compound; symmetry; theory; remark; result
Ta₃HfV₂C₆; P4mm; OFR2; -; density of states within about 0.4 eV of the Fermi level 0.461 states/eV per atom
CaPtGa₂Sn; Fmm2; mBEEF; -; density of states within about 0.4 eV of the Fermi level 0.357 states/eV per atom
CrNi₄; I4/m; DFT-HSE06; -; density of states within about 0.4 eV of the Fermi level 0.650 states/eV per atom
Ni5Ge; P2/m; rev-vdW-DF2; -; "density of states within about 0.4 eV of the Fermi level 1.236 states/eV per atom; spin polarisation near the Fermi level -17.98 %; largest spin moment on one atom 0.203 μB"
LaRhSi₃; Fmm2; DFT-r2SCAN; -; "density of states within about 0.4 eV of the Fermi level 0.316 states/eV per atom; highest zone-centre vibration of the computed cell 395.3 cm⁻¹"
Ba₂Pt₂SnSbGe₄; Amm2; DFT-PBEsol; doubtful: the average over energy may be far from the value at the Fermi level itself, and can even change the other way; density of states within about 0.4 eV of the Fermi level 0.328 states/eV per atom
HfTaSi2O7; C2; TM; -; density of states within about 0.4 eV of the Fermi level 0.256 states/eV per atom
Mg₄Pt₃AuGa₂; C2; DFT-r2SCAN; -; "density of states within about 0.4 eV of the Fermi level 0.298 states/eV per atom; highest zone-centre vibration of the computed cell 291.1 cm⁻¹; energy of mixing from Mg2Pt2Ga and Mg2Au2Ga in the Immm structure -5.926 meV/atom"